compound  space group  method  result
CrFe3Ir4  I4/mmm, No. 139  PET-OMat-S (machine-learned potential)  formation energy -0.11 eV/atom
In3Al2B3P8  P222, No. 16  MACE-MPA-0 (machine-learned potential)  bulk modulus 84 GPa